Calculations on Na₅C₂H₃Cl₅ [P2/m] with r2SCAN+rVV10 yield a self-trapping energy E_ST of a hole of 0.46 eV and a STH level depth of 1.26 eV.